Simulation summary

- tetragonal SrCa2LaNi (P4/mmm): LDA volume 33.0 Å³ per atom